Relaxed structures from a DFT study of C on O's site next to Ga on Hf's site in HfZrO4 (Pc); polar orthorhombic phase, Hf and Zr in alternate (001) planes, on the O site with 2 Hf and 1 Zr at a mean 2.11 Å

They can include metastable forms, forms that only their symmetry keeps from distorting, and reference structures, such as a clean host or a free molecule. Many lattices were held, and may come from another functional. Learned potentials proposed many of the starting structures, and made any amorphous part.

A supercell with the defect (1 C, 1 Ga, 23 Hf, 95 O and 24 Zr atoms, net moment 1 μB), relaxed in HSE06:
144
Lattice="-5.2731 -10.1022 5.0861 -5.25 5.0511 -10.1482 5.2808 -5.0511 -10.1641" pbc="T T T"
Zr -0.026 -1.198 -17.837
O -1.524 -5.036 -16.576
O -1.387 -0.012 -16.473
C 0.33 -2.594 -16.031
O -3.202 -2.849 -15.943
Hf -2.452 -6.249 -15.232
Hf -2.537 -1.12 -15.156
Ga 0.102 -3.908 -14.675
O -3.818 -5.228 -13.956
O -3.843 -0.163 -13.967
O -1.209 0.192 -13.969
O -1.236 -4.913 -13.929
O -4.53 -7.903 -13.45
O -4.504 -2.839 -13.456
O -1.854 -2.21 -13.493
O -1.903 -7.23 -13.404
O 0.711 -2.92 -13.111
Zr -2.769 -8.893 -12.68
Zr -5.403 -6.24 -12.678
Zr -2.784 -3.877 -12.68
Zr -0.152 -1.154 -12.65
Zr -2.777 1.214 -12.689
Zr -0.134 -6.273 -12.645
Zr 2.525 -3.861 -12.638
O -4.02 -10.188 -11.424
O -1.377 -9.884 -11.407
O 1.259 -5.262 -11.387
O -4.042 -5.218 -11.398
O -1.394 -4.862 -11.4
O 3.881 -4.882 -11.4
O -4.032 -0.191 -11.446
O -1.405 0.177 -11.416
O -3.344 -7.87 -10.858
O -5.999 -7.302 -10.902
O -3.345 -2.85 -10.886
O -5.99 -2.219 -10.904
O -3.335 2.202 -10.936
O -0.701 -7.24 -10.844
O 1.974 -2.886 -10.779
O -0.704 -2.179 -10.827
Hf -2.442 -1.187 -10.152
Hf -5.073 1.158 -10.189
Hf -2.408 -11.186 -10.138
Hf -5.074 -8.926 -10.135
Hf 0.224 -8.92 -10.14
Hf -2.438 -6.207 -10.13
Hf 2.844 -6.238 -10.127
Hf -5.077 -3.859 -10.118
Hf 0.213 -3.871 -10.149
O -3.839 -10.292 -8.873
O -1.194 -9.905 -8.886
O -3.816 -5.222 -8.876
O 1.46 -5.242 -8.867
O -6.448 -4.891 -8.89
O -1.175 -4.862 -8.885
O 4.08 -4.841 -8.891
O -3.829 -0.177 -8.946
O -6.437 0.178 -8.904
O -1.194 0.174 -8.896
O -4.471 2.202 -8.509
O -1.951 -12.279 -8.378
O -7.183 -7.224 -8.355
O -7.178 -2.222 -8.386
O -4.557 -7.927 -8.345
O 0.729 -7.919 -8.342
O -1.926 -7.22 -8.328
O 3.416 -7.245 -8.33
O -4.555 -2.864 -8.331
O 0.724 -2.886 -8.32
O -1.924 -2.17 -8.34
Zr -2.805 1.121 -7.662
Zr -0.152 -11.288 -7.605
Zr -2.785 -8.905 -7.586
Zr 2.521 -8.94 -7.619
Zr -5.412 -6.233 -7.602
Zr -0.144 -6.232 -7.619
Zr -8.043 -3.871 -7.611
Zr 2.511 -3.89 -7.602
Zr -2.79 -3.846 -7.59
Zr -0.141 -1.187 -7.617
Zr -5.404 -1.143 -7.536
O -3.891 -0.277 -6.419
O -4.042 -10.28 -6.309
O 1.169 -10.257 -6.331
O -1.426 -9.922 -6.33
O -9.313 -5.238 -6.326
O -4.04 -5.244 -6.326
O 1.204 -5.223 -6.324
O -6.676 -4.884 -6.328
O -1.408 -4.868 -6.334
O -1.376 0.239 -6.334
O -3.52 2.441 -6.001
O -0.726 -12.308 -5.818
O -3.346 -7.903 -5.791
O -5.98 -7.261 -5.807
O -0.687 -7.247 -5.799
O -8.627 -2.853 -5.818
O -3.332 -2.89 -5.75
O 1.929 -2.884 -5.786
O -5.975 -2.226 -5.762
O -0.728 -2.171 -5.811
Hf 0.187 -13.977 -5.086
Hf -5.08 -8.917 -5.05
Hf 0.189 -8.924 -5.071
Hf -7.707 -6.249 -5.062
Hf -2.446 -6.219 -5.073
Hf -5.075 -3.887 -5.056
Hf 0.152 -3.846 -5.09
Hf -2.476 -1.135 -5.103
Hf -2.442 -11.278 -5.047
O -3.823 -10.279 -3.797
O -1.177 -9.919 -3.813
O -9.071 -5.214 -3.812
O -3.821 -5.245 -3.801
O -6.456 -4.879 -3.798
O -1.2 -4.869 -3.819
O -3.857 -0.141 -3.806
O -1.211 0.183 -3.809
O -4.552 -7.925 -3.264
O -7.158 -7.255 -3.295
O -1.92 -7.246 -3.291
O 0.691 -2.865 -3.294
O -1.953 -2.167 -3.27
O -1.925 -12.273 -3.246
O -4.569 -2.889 -3.237
Zr -2.786 -8.918 -2.515
Zr -5.43 -6.243 -2.525
Zr -0.179 -6.241 -2.537
Zr -2.783 -3.861 -2.533
Zr -0.167 -1.186 -2.539
O -1.417 -9.935 -1.251
O -1.422 -4.888 -1.272
O -4.041 -10.297 -1.249
O -4.051 -5.237 -1.243
O -3.391 -7.897 -0.731
O -6.064 -7.249 -0.708
O -3.344 -2.864 -0.695
O -0.735 -2.209 -0.745
Hf -2.463 -11.282 0.002
Hf -5.101 -8.927 0.007
Hf -2.453 -6.237 0.018
O -3.841 -10.277 1.259
O -3.836 -5.246 1.276
O -4.588 -7.922 1.807
